Simulation summary

- ZnAs in Pbca: DFT (r2SCAN) compression modulus 73 GPa
- monoclinic Ni8CSe3O12F8 in Pm, temperature: 300: Boltzmann equation in PET-OMat, on a structure that the potential relaxed and DFT didn't κ_C/(κ_P + κ_C) at 300 K (phonon BTE, ML potential) 10.28 %, four-phonon scattering rate normalized to the total rate for heat-carrying phonons at 300 K (BTE with MLP force constants) 4.6 %, cutoff MFP giving half of the total lattice thermal conductivity at 300 K by the BTE with a machine-learned force field 33.7 nm, a-axis lattice thermal conductivity at 300 K (BTE, machine-learned potential) 4.49 W m⁻¹ K⁻¹, MLIP-BTE κ_l ∥ b at 300 K 3.80 W m⁻¹ K⁻¹, lattice thermal conductivity along the c axis at 300 K (BTE, MLIP) 4.19 W m⁻¹ K⁻¹
- triclinic Mo2NbLa2TlO12 in P-1: DFT (r2SCAN) total magnetic moment per atom 0.00 μ_B/atom
- trigonal Nb6HgS8 in P-3: DFT (r2SCAN) D_calc 6.11 g/cm³, E_hull (compound itself excluded from the hull) 15 meV atom⁻¹, E_coh 5.36 eV atom⁻¹, electronic density of states at the Fermi level N(E_F) 0.51 per eV per atom
- Sc2GeN in P63/mmc, (10-10) surface: DFT (r2SCAN) vacuum work function 3.22 eV
- C40 CrSi2 in P6222: DFT (r2SCAN) D_calc 5.17 g/cm³, E_hull (compound itself excluded from the hull) 21 meV atom⁻¹, E_coh 4.52 eV atom⁻¹; vs measured: density = 4.98 g/cm³ (300 K)
- Co6Ni9Ga in R-3m: DFT (r2SCAN) modulus of rigidity 80 GPa, modulus of elasticity in tension 213 GPa
- tetragonal Zr2Ca5Sb4 in P-4m2: DFT (r2SCAN) total magnetic moment per atom 0.00 μ_B/atom